Computed values

transition-state theory on ωB97M-V//PBE0-D3(BJ) predicts that the gas-phase reaction Sn(OEt)4 + NH3 → Sn(NH2)(OEt)3 + EtOH (remark: not checked against measurements; the saddle lies below the separated products; the barrier from the reactants' complex may be much higher) has a common logarithm of the pseudo-unimolecular rate constant in s⁻¹ at 200 °C with the co-reactant at 100 Pa of 0.8, a common logarithm of the pseudo-unimolecular rate constant in s⁻¹ at 300 °C with the co-reactant at 100 Pa of 1.1 and a common logarithm of the pseudo-unimolecular rate constant in s⁻¹ at 400 °C with the co-reactant at 100 Pa of 1.3.